Computed values

hafnium zirconium oxide HfZrO4 (Pc, no. 7), complex formed by W incorporated on the Hf sublattice and the O vacancy, polar orthorhombic phase, Hf and Zr in alternate (001) planes, charge +1, spin 1/2, on the O site with 2 Hf and 2 Zr at a mean 2.19 Å, about C1 symmetry, nucleus: Zr with 7 O at 2.02 to 2.27 Å, 3.44 Å from the atom with the most spin
functional: PBEsol on HSE06 geometries
remark: not checked against measurements; the sign means little, as η is near 1
CQ(⁹¹Zr): -20.1 MHz

monoclinic ZrO2, Tc incorporated on the Zr sublattice, charge +2, spin 1/2, about C1 symmetry, nucleus: Zr with 7 O at 2.04 to 2.27 Å, 3.44 Å from the atom with the most spin
functional: PBEsol on HSE06 geometries
remark: not checked against measurements
CQ(⁹¹Zr): -31.7 MHz